First-principles data

r2SCAN, from the optical spectrum predicts that CIn2Pb5Zr2 in P-3m1 has an intraband plasma energy ħω_p of 5.23 eV.
r2SCAN+rVV10 gives Rb2Te2 in P-62m a net magnetic moment μ of 0.00 μ_B/atom.
r2SCAN gives Ti3O in R-3c a ρ of 4.84 g/cc, a formation energy with respect to competing phases of -12 meV/atom and an electronic DOS g(E_F) of 0.43 per eV per atom.
r2SCAN+rVV10 predicts that As2Cl8O3Te2 in I4_1/amd has a net magnetic moment μ of 0.00 μ_B/atom.